amorphous InGaZnO4 (cooled at 270 K/ps), O atom (neighbours Ga at 1.78 Å (which has 4 O), Ga at 1.79 Å (4 O); 3.39 Å from the defect) at interstitial H (charge -1; as H on metal; nearest metals Zn at 1.6 Å, Zn at 1.8 Å, In at 2.7 Å, Zn at 3.2 Å and Zn at 3.6 Å) by HSE06 on r2SCAN geometries (remark: such values missed their lab check; a learned potential made the glass; the structure isn't a minimum in HSE06; usually not the lowest form at this charge) -> C_Q(¹⁷O) -5.92 MHz, quadrupole asymmetry parameter η 0.47
amorphous In-Ga-Zn oxide (In:Ga:Zn = 1:3:2), O atom (bonded to 1 In, 1 Ga and 1 Zn at 1.83 to 2.04 Å), defect-free, quenched sample 5 by DFT (r2SCAN) (remark: such values missed their lab check; a learned potential made the glass) -> C_Q(¹⁷O) -4.60 MHz, quadrupole asymmetry parameter η 0.85